First-principles data

NH$_{2}$ adsorbed on α-cristobalite SiO$_{2}$(101) with 4.9 OCH$_{3}$ per nm², coverage 0.61 per nm², reacted: split into CH4N (with CH3 from the surface, unbound) and H (on O), 1 N-H bond opened
functional: RPBE-D3//r2SCAN+rVV10
remark: not checked against measurements; other products may be lower
reactive chemisorption energy, gas-phase reference (negative = exothermic): -1.04 eV

Ir [Fm-3m], pair of substitutional manganese (replacing iridium) and interstitial hydrogen atoms, 108-site supercell, 1.76 Å apart, sharing 3 host neighbours, H beside 3 Ir
functional: PBEsol on rescaled r2SCAN geometries
remark: not checked against measurements
pair binding energy (positive when binding is favorable): -0.015 eV